Simulation summary

Y3Pd2Zn4 (space group C2/m, no. 12)
functional: DFT (r2SCAN)
bulk modulus K: 80 GPa

La4NiPt3 (space group Pmm2)
functional: DFT (r2SCAN)
average La Bader charge: 1.42 e
average Ni Bader charge: -1.04 e
average Pt Bader charge: -1.55 e

AgPdSe2 (space group R-3m)
functional: DFT (r2SCAN)
shortest Pd–Se bond length: 2.58 angstrom
shortest Ag–Se bond length: 2.82 angstrom

ZrTe2 (space group P6_3mc, no. 186)
functional: r²SCAN+rVV10
ε″ (interband, 3 eV): 5.6
ε″ (interband, 5 eV): 9.1

K3IrO3 (space group P6_3/mmc, no. 194)
functional: r²SCAN shifted to the HSE06 gap
refractive index n (λ → ∞): 1.78
optical permittivity ε_opt: 3.18
index of refraction n for 589 nm light: 1.84
birefringence Δn at long wavelengths: 0.081
refractive-index anisotropy at 589 nm: 0.073
E_onset (direct absorption, α = 1/μm): 2.57 eV

Ag8Cr3O12I2 (space group P6_3/m, no. 176)
functional: DFT (r2SCAN)
shortest Cr–O bond length: 1.63 angstrom
shortest Ag–O bond length: 2.38 angstrom
shortest Ag–I bond length: 2.80 angstrom

ordered Pd2Sn0.5Ge0.5 (space group Pnma, no. 62)
functional: DFT (r2SCAN)
shortest Pd–Ge bond length: 2.50 angstrom
shortest Pd–Sn bond length: 2.60 angstrom

Pb2B2S5 (space group P4_12_12, no. 92)
functional: r²SCAN + SOC
bandgap (r2SCAN, SOC included): 1.57 eV

Rb2NdErTe4 (space group P2/m, no. 10)
functional: hybrid DFT (HSE06)
remark: 4f levels left out
calculated minimum direct energy gap: 1.89 eV

Mg4VO5 (space group I4/m)
functional: r²SCAN+U
magnetization M: 0.00 Bohr magnetons per atom

MnPtCr2O8 (space group Cmmm)
functional: r²SCAN+U
average QTAIM atomic volume of Mn: 6.6 Å³
average QTAIM atomic volume of Pt: 11.7 Å³
average QTAIM atomic volume of Cr: 7.0 Å³
average QTAIM atomic volume of O: 10.7 Å³

Mn3P (space group I-4, no. 82)
functional: DFT (r2SCAN)
elastic stiffness C16: 5.3 GPa